Calculated properties

r2SCAN meta-GGA run on W3ReSe4Te4 [P3m1, #156] finished: D(E) averaged from about 0.4 eV below to about 0.4 eV above EF = 0.169 states/eV per atom, spin polarization near EF = 59.09 %, max. atomic spin moment ms = 0.988 μ_B
revTPSS run on Li3Fe3PdO8 [R-3m], -0.8% biaxial strain in the (0001) plane finished: D(E) averaged from about 0.4 eV below to about 0.4 eV above EF = 0.245 states/eV per atom, spin polarization near EF = -6.53 %, max. atomic spin moment ms = 4.020 μ_B
r2SCAN meta-GGA run on VTaN2 [P-6, #174], at a pressure of 6 GPa finished: D(E) averaged from about 0.4 eV below to about 0.4 eV above EF = 0.216 states/eV per atom
DFT (PBE) run on Al2LaC [P6222, #180], same cell size and shape as LaAl2B finished: D(E) averaged from about 0.4 eV below to about 0.4 eV above EF = 0.419 states/eV per atom
DFT (PBEsol) run on Sn5Si7 [P3m1, #156], same cell size and shape as Ge5Si7 finished: D(E) averaged from about 0.4 eV below to about 0.4 eV above EF = 0.099 states/eV per atom
TPSS run on FeW [Cmmm, #65], +2% uniaxial deformation along [001] finished: D(E) averaged from about 0.4 eV below to about 0.4 eV above EF = 0.736 states/eV per atom, max. atomic spin moment ms = 2.023 μ_B
AM05 run on NiPt7Ge4Si4 [Pm, #6], (001) plane strained biaxially by +0.5% finished: D(E) averaged from about 0.4 eV below to about 0.4 eV above EF = 0.285 states/eV per atom
r2SCAN meta-GGA run on RuV2WO10 [Pmn21], +3% biaxial strain in the (001) plane, other dimensions held (remark: doubtful: the average over energy may be far from the value at the Fermi level itself, and can even change the other way) finished: D(E) averaged from about 0.4 eV below to about 0.4 eV above EF = 0.218 states/eV per atom
DFT-LDA run on VMo2WTe8 [Pm, #6] finished: D(E) averaged from about 0.4 eV below to about 0.4 eV above EF = 0.369 states/eV per atom
SCAN run on ScB7P8 [Pmm2] finished: D(E) averaged from about 0.4 eV below to about 0.4 eV above EF = 0.166 states/eV per atom
rev-vdW-DF2 run on NaFeO2 [R-3m], spins alternating (11-20) planes (remark: doubtful) finished: D(E) averaged from about 0.4 eV below to about 0.4 eV above EF = 0.655 states/eV per atom
LAK run on V3Al3As8 [R3, #146] finished: D(E) averaged from about 0.4 eV below to about 0.4 eV above EF = 0.260 states/eV per atom, spin polarization near EF = 89.69 %, max. atomic spin moment ms = 2.366 μ_B